We ran r2SCAN-D4//ωB97X-D3(BJ) on the gas-phase oxidative addition of CH3OH to CuCl to form CuH(CH3O)Cl (remark: the same calculation in ωB97M-V missed its lab check on transition metals' reaction enthalpies; a species has a lower, rearranged form; a species is a high-lying triplet, not what would really form) and found that its ΔH of reaction at 298 K is 112.5 kJ/mol.
We ran r2SCAN-D4//PBE0-D3(BJ) on the gas-phase reaction TiCl3(OEt) → TiHCl3 + MeCHO (remark: not checked against measurements) and found that its enthalpy change of the reaction at 298 K is 266.3 kJ/mol.
We ran CCSD(T)//ωB97X-D3(BJ) on the gas-phase reaction HF + SiH(OSiH3)3 → H2 + SiF(OSiH3)3 (second reactant: a molecular model of a hydride; surface modeled: silica) (remark: not checked against measurements) and found that its ΔH of reaction at 298 K is -146.5 kJ/mol.
When the gas-phase ligand exchange TiBr4 + SiH(CH3)3 → TiHBr3 + SiBr(CH3)3 is calculated with PW6B95-D3(BJ)//ωB97X-D3(BJ) (remark: not checked against measurements), the ΔH of reaction at 298 K is 68.3 kJ/mol.
We ran CCSD(T)//PBE0-D3(BJ) on the gas-phase reaction SbBr3 + HF → SbFBr2 + HBr (remark: not checked against measurements) and found that its enthalpy change of the reaction at 298 K is 31.2 kJ/mol.
We ran ωB97M(2)//PBE0-D3(BJ) on the gas-phase reaction Zn(nBu)Cl → ZnHCl + C4H8 (C4H8: 1-butene) (remark: not checked against measurements) and found that its enthalpy change of the reaction at 298 K is 104.5 kJ/mol.
When the gas-phase reaction Ta(NEt)(OiPr)3 → Ta(NEt)(OH)(OiPr)2 + propene is calculated with ωB97M-V//PBE0-D3(BJ) (remark: not checked against measurements), the enthalpy change of the reaction at 298 K is 73.0 kJ/mol, the reaction Gibbs energy, ΔrG, at T = 298 K and p = 1 bar is 17 kJ/mol, the reaction Gibbs energy, ΔrG, at T = 500 K and p = 1 bar is -23 kJ/mol and the reaction Gibbs energy, ΔrG, at T = 700 K and p = 1 bar is -64 kJ/mol.
We ran r2SCAN-D4//PBE0-D3(BJ) on the gas-phase reaction NbCl4 → NbCl3 + Cl (remark: not checked against measurements) and found that its molar reaction enthalpy at 298 K is 414.7 kJ/mol.
When the gas-phase reaction ZnH(nPr) → Zn + C3H8 is calculated with PBE0-D3(BJ) (remark: not checked against measurements), the enthalpy change of the reaction at 298 K is -43.3 kJ/mol and the reaction entropy at 298 K and 1 bar is 97 J/(mol K).
When the gas-phase reaction MoOF4 + SiH(OSiH3)3 → MoH(O)F3 + SiF(OSiH3)3 (second reactant: a molecular model of a hydride; surface modeled: silica) is calculated with r2SCAN-D4//ωB97X-D3(BJ) (remark: not checked against measurements), the ΔH of reaction at 298 K is -29.8 kJ/mol.
We ran PBE0-D3(BJ)//ωB97X-D3(BJ) on the gas-phase proton-transfer reaction GaF3 + N2H4 → Ga(NH2NH)F2 + HF and found that its ΔH of reaction at 298 K is 26.4 kJ/mol.
When the gas-phase oxidative addition of NH3 to IrCl3 to form IrH(NH2)Cl3 is calculated with ωB97M-V//ωB97X-D3(BJ) (remark: this method missed its lab check on transition metals' reaction enthalpies; a ground state's spin is unsure; strong spin-orbit coupling is left out), the ΔH of reaction at 298 K is -43.3 kJ/mol, the ΔrG(100 °C, 1 bar) is 17.8 kJ/mol, the ΔrG(200 °C, 1 bar) is 33.9 kJ/mol, the ΔrG(300 °C, 1 bar) is 49.8 kJ/mol and the ΔrG(400 °C, 1 bar) is 65.4 kJ/mol.
We ran PBE0-D3(BJ) on the gas-phase reaction AsH2Br → AsH + HBr (remark: not checked against measurements) and found that its enthalpy change of the reaction at 298 K is 188.6 kJ/mol and its reaction entropy at 298 K and 1 bar is 126 J/(mol K).
When the gas-phase reaction Mg(iPr)2 → MgH(iPr) + propene is calculated with ωB97M(2)//PBE0-D3(BJ) (remark: not checked against measurements), the enthalpy change of the reaction at 298 K is 73.5 kJ/mol.
We ran ωB97M-V//PBE0-D3(BJ) on the gas-phase reaction Li(iPr-amd) + H2O → Li(OH) + HiPr-amd (iPr-amd: N,N'-diisopropylacetamidinato) (remark: not checked against measurements) and found that its enthalpy change of the reaction at 298 K is 33.5 kJ/mol, its reaction Gibbs energy, ΔrG, at T = 298 K and p = 1 bar is 30 kJ/mol, its reaction Gibbs energy, ΔrG, at T = 500 K and p = 1 bar is 27 kJ/mol and its reaction Gibbs energy, ΔrG, at T = 700 K and p = 1 bar is 24 kJ/mol.
We ran PW6B95-D3(BJ)//ωB97X-D3(BJ) on the gas-phase ligand exchange Ru(EtCp)(dmpd) + AlH3 → RuH(EtCp) + AlH2(dmpd) (dmpd: 2,4-dimethylpentadienyl) (remark: not checked against measurements) and found that its ΔH of reaction at 298 K is 221.4 kJ/mol.